Calculated properties

| Crystal | System | Method | Remark | Result |
|---|---|---|---|---|
| low-density non-crystalline InGaZnO₄ (mass density 5.53 g/cm³) | O atom (neighbours Zn at 1.89 Å (which has 4 O), Zn at 1.91 Å (4 O), In at 2.13 Å (6 O)), quenched sample no. 8, free of defects, convolved with a 1 eV broadening function, energies calibrated on the observed peak of ZnO | r²SCAN with half a core hole | such values missed their lab check; a learned potential made the glass | onset of the O K-edge absorption (where the cross-section reaches 0.25 Mb) 531.40 eV; centroid of the O K-edge absorption (over 528 to 548 eV) 538.33 eV; peak energy of the O K-edge absorption (1st of 4 peaks) 533.8 eV; peak energy of the O K-edge absorption (2nd of 4 peaks) 536.2 eV; peak energy of the O K-edge absorption (3rd of 4 peaks) 538.5 eV; peak energy of the O K-edge absorption (4th of 4 peaks) 545.8 eV |
| amorphous In-Ga-Zn oxide (In:Ga:Zn = 4:2:3) | In atom (with a share of the trapped electrons; neighbours O at 2.13, 2.23, 2.25 and 2.27 Å; nearest metal Zn at 2.78 Å; 1.54 Å from the defect) at an O vacancy with one H 2.2 Å away (charge -1; as H on metal; the missing O was bonded to 2 In and 2 Ga; the metals nearest to the vacant site are In at 1.5 Å, Zn at 1.7 Å, In at 2.3 Å, Ga at 2.8 Å and Ga at 3.7 Å) | HSE06 ΔSCF on r²SCAN geometries | not checked against measurements; a learned potential made the glass; metals trap two of the electrons, and in HSE06 such forms are almost never as stable as charge +1; without the cell's charged background, about 0.2 eV higher per unit of positive charge | core-level In 3d binding-energy shift (relative to its element's mean in the defect-free film) 0.07 eV |
| 4H-SiC | Si-site Nb, 4H polytype, charge 0, spin 1/2, on the quasi-cubic site of Si, about C1 symmetry, nucleus: Nb with 4 C at 2.02 to 2.12 Å, part of the defect and with the most spin | DD-PBE0 on HSE06 geometries | not checked against measurements; not fully relaxed | quadrupole coupling eQVzz/h of ⁹³Nb -54.0 MHz |
| amorphous In-Ga-Zn-O (In:Ga:Zn = 3:2:1) | O vacancy (charge +1; the missing O was bonded to 3 In and 1 Ga; nearest metals In at 1.9 Å, In at 2.3 Å, In at 2.5 Å, Ga at 2.8 Å and In at 3.8 Å) | DFT-HSE06 | not checked against measurements; a learned potential made the glass; it may ionize in a larger cell | energy relative to the mean of the two neighbouring charge states (positive if this form is never stable) 1.01 eV |